First-principles data

Task: estimate the r2SCAN result for AgScPaS4 [Imma, No. 74].
Answer: volume per atom 24.1 A^3/atom

Q: What does r2SCAN+U give for Gd3Cu2CmO8 [P4mm, No. 99]?
A: The total magnetization is 0.00 μB per formula unit.

Task: estimate the r2SCAN result for YGaSi [Imma].
Answer: electronic density of states at the Fermi level N(EF) 0.22 per eV per atom

Q: What does r2SCAN give for Y2TiZnAs2O2 [P-4m2, No. 115]?
A: The total magnetic moment per atom is 0.00 μB per atom.

Task: estimate the r2SCAN result for Hg2Zn2OF6 [Fd-3m, No. 227].
Answer: band gap pressure coefficient 17.2 meV/GPa, calculated volume deformation potential of the band gap aV -1.97 eV, calculated logarithmic volume derivative of the minimum direct bandgap -1.97 eV and hydrostatic bulk modulus 114 GPa

Q: What does r2SCAN give for Sr2ScZrO6 [P21/c]?
A: The elastic constant C11 is 224 GPa, the elastic constant C12 is 113 GPa, the elastic constant C13 is 87.3 GPa, the elastic constant C22 is 218 GPa, the elastic constant C23 is 84.2 GPa and the elastic constant C33 is 245 GPa.

Task: estimate the r2SCAN shifted to the HSE06 gap result for KErW2O8 [C2/c] (remark: 4f levels left out).
Answer: energy at which direct absorption first reaches 1 per micrometre 5.28 eV, calculated onset energy in excess of the band gap Eg 0.16 eV, energy at which direct absorption first reaches 10 per micrometre 5.40 eV, direct absorption coefficient at 589 nm 0.00 per μm and maximum theoretical PV efficiency for a 0.5-micrometer-thick absorber (direct absorption only) 0.0 %

Task: estimate the HSE06 result for TlIn2GaCl6 [R3, No. 146].
Answer: calculated E_gap 3.01 eV